Computed values

indium gallium oxide (amorphous, 2 In per 1 Ga), O atom (bonded to 3 In at 2.09 to 2.17 Å), melt-quench model no. 1, without defects | r²SCAN with semicore states (remark: such values missed their lab check; a learned potential made the glass) | ¹⁷O quadrupole coupling constant (C_Q): 3.79 MHz